BaAg₂IrF₈ (No. 10) by r²SCAN (remark: has imaginary modes; may be too low, without LO-TO splitting) → maximum phonon frequency 619 cm^-1
brownmillerite-type Ca₂MnFeO₅ by r²SCAN+U → maximum phonon frequency 764 cm^-1, first moment of the normalized phonon density of states 332 cm^-1, Debye temperature Θ_D based on the mean phonon frequency ⟨ω⟩ 637 K, largest frequency gap in the phonon band structure 28 cm^-1, phonon zero-point energy E_ZP 61.7 meV/atom, specific heat c_v at 298 K 0.657 J/g·K
Sr₂Ca₂SbAsO (No. 107) by r²SCAN+rVV10 → maximum phonon frequency 421 cm^-1, highest zone-centre LO frequency 387 cm^-1, first moment of the normalized phonon density of states 166 cm^-1, Debye temperature Θ_D based on the mean phonon frequency ⟨ω⟩ 319 K, largest frequency gap in the phonon band structure 0 cm^-1, phonon zero-point energy E_ZP 30.9 meV/atom
Ca₄FeO₅ (No. 12) by r²SCAN+U → maximum phonon frequency 584 cm^-1, first moment of the normalized phonon density of states 292 cm^-1, Debye temperature Θ_D based on the mean phonon frequency ⟨ω⟩ 559 K, largest frequency gap in the phonon band structure 0 cm^-1, phonon zero-point energy E_ZP 54.2 meV/atom, specific heat c_v at 298 K 0.706 J/g·K
MnCl₂·2H₂O (No. 12) by r²SCAN+U+rVV10 (remark: has imaginary modes) → maximum phonon frequency 3677 cm^-1, highest zone-centre LO frequency 3676 cm^-1
MgRh₂SnO₆ (No. 146) by r²SCAN → maximum phonon frequency 658 cm^-1, highest zone-centre LO frequency 658 cm^-1, first moment of the normalized phonon density of states 396 cm^-1, Debye temperature Θ_D based on the mean phonon frequency ⟨ω⟩ 760 K, largest frequency gap in the phonon band structure 41 cm^-1, phonon zero-point energy E_ZP 73.7 meV/atom
BaGaTaO₅ (No. 15) by r²SCAN → maximum phonon frequency 901 cm^-1, first moment of the normalized phonon density of states 340 cm^-1, Debye temperature Θ_D based on the mean phonon frequency ⟨ω⟩ 653 K, largest frequency gap in the phonon band structure 74 cm^-1, phonon zero-point energy E_ZP 63.3 meV/atom, specific heat c_v at 298 K 0.332 J/g·K
molybdenum pentoxide (No. 59) by r²SCAN+U+rVV10 → maximum phonon frequency 1043 cm^-1, highest zone-centre LO frequency 1029 cm^-1, first moment of the normalized phonon density of states 399 cm^-1, Debye temperature Θ_D based on the mean phonon frequency ⟨ω⟩ 765 K, largest frequency gap in the phonon band structure 47 cm^-1, phonon zero-point energy E_ZP 74.1 meV/atom